crystal, system, functional, Cl-Fe-Cl angle [degrees]
gaseous FeCl2(CO)4⁻, "doublet, anion of: tetracarbonyldichloroiron", ωB97X-D3(BJ), 180